PET-OMat-S (machine-learned potential) gives CrRbS2O8 (space group P-3, No. 147) a volume of 15 Å³/atom.
HSE06 predicts that AgKO2 (space group Pmmm, No. 47) has a lattice constant a of 2.973 Å, a lattice constant b of 3.667 Å, a lattice constant c of 5.898 Å, a density of 4.621 g/cm³ and a mean distance to the nearest neighbour of 2.211 Å.
LAK gives MgLa2MoO6 (space group R-3) (remark: doubtful: it includes the strain energy of another functional's geometry) a formation energy of -3.2 eV/atom.
r2SCAN-L gives LaBa2SbO6 (space group P4/mmm, No. 123) a volume of 17 Å³/atom.
HSE06+D3(BJ) predicts that Al3Ga5Se5S3 (space group P3m1, No. 156) has a calculated smallest direct gap of 2.319 eV.
optPBE-vdW predicts that ZnCaSr4 (space group P4/mmm, No. 123) has a volume of 43 Å³/atom.
PBEsol gives Ni9PtFe2 (space group Cmmm, No. 65) a magnetic moment of 0.9 μB/atom.
PBEsol gives PbVNO2 (space group P4/mmm) (on the lattice of PbTaNO2) a magnetic moment of 0.0 μB/atom.
PBEsol gives RhMo2Nb3 (space group Cmmm, No. 65) a volume of 16 Å³/atom.
PBEsol gives Ga5CoLu (space group P4/mmm, No. 123) a lattice constant a of 4.121 Å, a lattice constant c of 6.650 Å, a density of 8.566 g/cm³ and a mean distance to the nearest neighbour of 2.562 Å. Experimentally, it has a = 4.146, c = 6.708 Å (HoCoGa5 type).
SevenNet-0 (machine-learned potential) gives BiLiCa (space group P63/mmc, No. 194) a bulk modulus of 24 GPa.
r2SCAN gives BiAuSr2O6 (space group C2/m, No. 12) a volume of 15 Å³/atom.
Stillinger-Weber (force field) gives Zn5Cd3S6Te2 (space group P3m1, No. 156) ((0001)-plane biaxial strain: -1.6%) an energy relative to the unstrained cell of 7.181 meV/atom and a mean in-plane stress, positive in tension of -3.107 GPa.
r2SCAN predicts that InCu4Zn (space group F-43m, No. 216) has a density of states within about 0.2 eV of the Fermi level of 0.398 states/eV per atom.
r2SCAN+D3(BJ) predicts that GaSr3 (space group P4/mmm, No. 123) (remark: doubtful) has a mean Fermi velocity of 3.726 10⁵ m/s.
LDA gives TiCaBr5 (space group C2/c, No. 15) a largest spin moment on one atom of 0.891 μB.
r2SCAN+rVV10 predicts that Pb4GeS5 (space group I4, No. 79) ((001)-plane biaxial strain: -2.4%) has a median energy of the optical transitions of 3.079 eV, an energy relative to the unstrained cell of 15.24 meV/atom and a mean in-plane stress, positive in tension of -4.260 GPa.
LC-ωPBE predicts that C18H12F4 (space group P-1, No. 2) has a calculated band gap of 6.7 eV.
r2SCAN predicts that Rh4La3Ge4 (space group Immm, No. 71) ((001)-plane biaxial strain: -1.5%) has a longest distance from Ge to its first shell of neighbours of 2.513 Å and a strain normal to the (001) plane of 1.512 %.
LDA predicts that NpSi (space group P21/m) (+4.5% biaxial strain in the (100) plane) has a magnetic moment of 0.0 μB/atom.
PET-OMat-S (machine-learned potential) gives Cs2Hg2Te3 (space group C2/m) a formation energy of -0.6 eV/atom.
MACE-MPA-0 (machine-learned potential) gives Mn2HfAsP (space group I4mm, No. 107) (remark: doubtful: it relaxed to a cell whose proportions differ from the given one's by over 8%) an energy relative to the P4/mmm order of 24.08 meV/atom.
r2SCAN gives Mn2Co5Pt (space group P4mm) (remark: doubtful: it relaxed to a cell whose proportions differ from the given one's by over 8%) a magnetic moment of 2.1 μB/atom.
PBEsol predicts that L12 Fe3Ge (under uniaxial strain of +2% in the [001] direction) has a magnetic moment of 1.6 μB/atom. When unstrained Fe3Ge (cubic, Pm-3m) is measured, the saturation moment per atom is 1.65 μB.
r2SCAN predicts that Fe5PtPd2 (space group Cmmm, No. 65) has a volume of 13 Å³/atom.
EAM (force field) gives Pt2Cu3Fe4 (space group Imm2, No. 44) (remark: doubtful: it relaxed to a cell whose proportions differ from the given one's by over 8%; without LO-TO splitting) a highest zone-center phonon of 277 cm-1.
HSE06 gives Al5N2As2Sb (space group Cm, No. 8) (remark: doubtful: it includes the strain energy of another functional's geometry) a formation energy of -0.5 eV/atom.
r2SCAN gives RuCaBa2Se6 (space group I4/m, No. 87) ((001)-plane biaxial strain: -1.2%) a volume of 27 Å³/atom.
PBEsol gives CuCrO4 (space group Cmcm) (+0.8% uniaxial strain along [100]) (remark: doubtful: this method may have relaxed the cell to another structure than the given one) a density of states within about 0.4 eV of the Fermi level of 0.426 states/eV per atom.
PET-MAD-S 1.6 (machine-learned potential) gives CdAl2O4 (space group P21/m) (+1% biaxial strain in the (001) plane) an energy relative to the unstrained cell of 1.522 meV/atom and a mean in-plane stress, positive in tension of 2.735 GPa.
PBEsol predicts that Pb2BaTe3 (space group P-3m1, No. 164) ((0001)-plane biaxial strain: -0.5%) has a calculated smallest direct gap of 1.153 eV.
PET-OMat-S (machine-learned potential) gives Hf7TaN4 (space group P3m1, No. 156) ((0001)-plane biaxial strain: -1.6%) an energy relative to the unstrained cell of 9.235 meV/atom and a mean in-plane stress, positive in tension of -6.206 GPa.